{"compound": "a-InGaZnO₄ model prepared by cooling at 3 K/ps", "system": "O atom (bonded to 1 Ga and 2 Zn; 1.73 Å from the defect) at interstitial H (charge +1; as a hydroxyl; nearest metals Ga at 2.3 Å, Zn at 2.4 Å, Zn at 2.5 Å, Ga at 2.6 Å and Zn at 3.2 Å)", "method": "DFT-r2SCAN", "remark": "not checked against measurements; a learned potential made the glass; without the cell's charged background, about 0.2 eV higher per unit of positive charge; with the core hole its sign may differ", "initial-state O 1s core-level binding energy shift relative to the O average in the defect-free film [eV]": 0.29, "initial-state oxygen 1s core-electron binding energy minus that of the same atom without the defect [eV]": 0.42}
{"compound": "amorphous indium gallium zinc oxide with an atomic ratio of In:Ga:Zn = 1:3:2", "system": "O atom (bonded to 1 In, 1 Ga and 1 Zn; to 2 In and 1 Zn without the defect; 2.48 Å from the defect) at interstitial H (charge -1; as H on metal; nearest metals Zn at 1.7 Å, In at 1.8 Å, Ga at 2.8 Å, In at 3.2 Å and Zn at 3.2 Å)", "method": "DFT-r2SCAN", "remark": "not checked against measurements; a learned potential made the glass; the structure isn't a minimum in HSE06; usually not the lowest form at this charge; without the cell's charged background, about 0.2 eV higher per unit of positive charge; with the core hole its sign may differ", "initial-state O 1s core-level binding energy shift relative to the O average in the defect-free film [eV]": -0.98, "initial-state oxygen 1s core-electron binding energy minus that of the same atom without the defect [eV]": -0.02}
{"compound": "amorphous ternary oxide containing indium and zinc in a mole ratio of 1 to 2", "system": "O atom (bonded to 1 In and 2 Zn; 2.83 Å from the defect) at interstitial H (charge -1; as a hydroxyl; nearest metals Zn at 2.4 Å, In at 2.4 Å, In at 2.8 Å, Zn at 3.0 Å and In at 3.0 Å)", "method": "DFT-r2SCAN", "remark": "not checked against measurements; a learned potential made the glass; it may ionize in a larger cell; metals trap two of the electrons, and in HSE06 such forms are almost never as stable as charge +1; without the cell's charged background, about 0.2 eV higher per unit of positive charge; with the core hole its sign may differ", "initial-state O 1s core-level binding energy shift relative to the O average in the defect-free film [eV]": -0.29, "initial-state oxygen 1s core-electron binding energy minus that of the same atom without the defect [eV]": 0.01}
{"compound": "amorphous ternary oxide containing gallium and zinc in a mole ratio of 1 to 5", "system": "O atom (bonded to 2 Ga and 1 Zn; to 2 Ga and 2 Zn without the defect; 3.73 Å from the defect) at interstitial H (charge -1; as a hydroxyl; nearest metals Zn at 2.2 Å, Ga at 2.3 Å, Zn at 2.5 Å, Zn at 2.6 Å and Zn at 2.7 Å)", "method": "DFT-r2SCAN", "remark": "not checked against measurements; a learned potential made the glass; metals trap two of the electrons, and in HSE06 such forms are almost never as stable as charge +1; includes a lasting rearrangement of the glass; without the cell's charged background, about 0.2 eV higher per unit of positive charge; with the core hole its sign may differ", "initial-state O 1s core-level binding energy shift relative to the O average in the defect-free film [eV]": -0.29, "initial-state oxygen 1s core-electron binding energy minus that of the same atom without the defect [eV]": -1.43}
{"compound": "amorphous indium gallium zinc oxide with an atomic ratio of In:Ga:Zn = 1:1:2", "system": "O atom (bonded to 2 Ga and 1 Zn; 2.99 Å from the defect) at an O vacancy (charge 0; the missing O was bonded to 1 In and 2 Ga; nearest metals Ga at 1.5 Å, Ga at 1.6 Å, In at 2.3 Å, Zn at 3.1 Å and Ga at 3.4 Å)", "method": "DFT-r2SCAN", "remark": "not checked against measurements; a learned potential made the glass; with the core hole its sign may differ", "initial-state O 1s core-level binding energy shift relative to the O average in the defect-free film [eV]": 0.04, "initial-state oxygen 1s core-electron binding energy minus that of the same atom without the defect [eV]": -0.03}
{"compound": "amorphous indium gallium zinc oxide with an atomic ratio of In:Ga:Zn = 2:1:1", "system": "O atom (bonded to 2 In and 1 Ga; 3.30 Å from the defect) at an O vacancy (charge 0; the missing O was bonded to 4 In; nearest metals In at 1.7 Å, In at 1.9 Å, In at 2.4 Å, In at 2.7 Å and In at 3.6 Å)", "method": "DFT-r2SCAN", "remark": "not checked against measurements; a learned potential made the glass; with the core hole its sign may differ", "initial-state O 1s core-level binding energy shift relative to the O average in the defect-free film [eV]": -0.13, "initial-state oxygen 1s core-electron binding energy minus that of the same atom without the defect [eV]": -0.12}
{"compound": "amorphous indium gallium zinc oxide with an atomic ratio of In:Ga:Zn = 3:2:1", "system": "O atom (neighbours Ga at 1.81 Å (which has 4 O), Zn at 1.98 Å (5 O), In at 2.09 Å (5 O); 2.96 Å from the defect) at an O vacancy (charge +2; the missing O was bonded to 3 In and 1 Ga; nearest metals Ga at 2.1 Å, In at 2.3 Å, In at 2.4 Å, In at 2.8 Å and Zn at 2.9 Å)", "method": "DFT-r2SCAN", "remark": "not checked against measurements; a learned potential made the glass; includes a lasting rearrangement of the glass; without the cell's charged background, about 0.2 eV higher per unit of positive charge; with the core hole its sign may differ", "initial-state O 1s core-level binding energy shift relative to the O average in the defect-free film [eV]": -0.62, "initial-state oxygen 1s core-electron binding energy minus that of the same atom without the defect [eV]": -0.78}
{"compound": "amorphous indium gallium zinc oxide with an atomic ratio of In:Ga:Zn = 10:1:1", "system": "O atom (bonded to 4 In; 2.53 Å from the defect) at an O vacancy (charge 0; the missing O was bonded to 4 In; nearest metals In at 2.0 Å, In at 2.0 Å, In at 2.5 Å, In at 3.0 Å and Zn at 3.4 Å)", "method": "DFT-r2SCAN", "remark": "not checked against measurements; a learned potential made the glass; it may ionize in a larger cell; with the core hole its sign may differ", "initial-state O 1s core-level binding energy shift relative to the O average in the defect-free film [eV]": 0.30, "initial-state oxygen 1s core-electron binding energy minus that of the same atom without the defect [eV]": 0.12}
{"compound": "amorphous indium gallium zinc oxide with an atomic ratio of In:Ga:Zn = 3:1:2", "system": "O atom (bonded to 2 Ga and 1 Zn; 2.32 Å from the defect) at interstitial H (charge -1; as a hydroxyl; nearest metals In at 2.7 Å, In at 2.8 Å, In at 2.8 Å, Ga at 2.9 Å and Zn at 3.3 Å)", "method": "DFT-r2SCAN", "remark": "not checked against measurements; a learned potential made the glass; it may ionize in a larger cell; metals trap two of the electrons, and in HSE06 such forms are almost never as stable as charge +1; without the cell's charged background, about 0.2 eV higher per unit of positive charge; with the core hole its sign may differ", "initial-state O 1s core-level binding energy shift relative to the O average in the defect-free film [eV]": 0.16, "initial-state oxygen 1s core-electron binding energy minus that of the same atom without the defect [eV]": 0.24}
{"compound": "amorphous ternary oxide containing indium and gallium in a mole ratio of 1 to 2", "system": "O atom (bonded to 2 In and 1 Ga; to 2 In and 2 Ga without the defect; 3.16 Å from the defect) at an O vacancy (charge 0; the missing O was bonded to 4 Ga; nearest metals Ga at 1.8 Å, Ga at 2.1 Å, Ga at 2.3 Å, Ga at 2.3 Å and Ga at 3.2 Å)", "method": "DFT-r2SCAN", "remark": "not checked against measurements; a learned potential made the glass; with the core hole its sign may differ", "initial-state O 1s core-level binding energy shift relative to the O average in the defect-free film [eV]": -0.35, "initial-state oxygen 1s core-electron binding energy minus that of the same atom without the defect [eV]": -0.23}
{"compound": "amorphous indium gallium zinc oxide with an atomic ratio of In:Ga:Zn = 4:2:3", "system": "O atom (bonded to 2 In and 2 Zn; 2.93 Å from the defect) at an O vacancy (charge 0; the missing O was bonded to 3 In and 1 Zn; nearest metals Zn at 1.8 Å, In at 2.1 Å, In at 2.6 Å, In at 2.7 Å and Ga at 3.1 Å)", "method": "DFT-r2SCAN", "remark": "not checked against measurements; a learned potential made the glass; with the core hole its sign may differ", "initial-state O 1s core-level binding energy shift relative to the O average in the defect-free film [eV]": -0.29, "initial-state oxygen 1s core-electron binding energy minus that of the same atom without the defect [eV]": 0.14}
{"compound": "amorphous indium gallium zinc oxide with an atomic ratio of In:Ga:Zn = 2:1:2", "system": "O atom (bonded to 2 In and 2 Zn; 2.70 Å from the defect) at interstitial H (charge -1; as a hydroxyl; nearest metals Ga at 2.4 Å, Zn at 2.4 Å, Zn at 2.6 Å, Zn at 2.7 Å and Zn at 2.9 Å)", "method": "DFT-r2SCAN", "remark": "not checked against measurements; a learned potential made the glass; metals trap two of the electrons, and in HSE06 such forms are almost never as stable as charge +1; includes a lasting rearrangement of the glass; without the cell's charged background, about 0.2 eV higher per unit of positive charge; with the core hole its sign may differ", "initial-state O 1s core-level binding energy shift relative to the O average in the defect-free film [eV]": 0.22, "initial-state oxygen 1s core-electron binding energy minus that of the same atom without the defect [eV]": 0.03}